According to r2SCAN meta-GGA, BiSc3PO [No. 11] has a plasma frequency of 2.05 eV, a root-mean-square Fermi velocity of 2.76 ×10⁵ m/s, an electrical resistivity times electron MFP of 35.0 ×10⁻¹⁶ Ω m², a lowest plasma frequency ωp of 1.42 eV, a max. plasma freq. of 2.53 eV and a ρλ product along the best axis of 24.0 ×10⁻¹⁶ Ω m².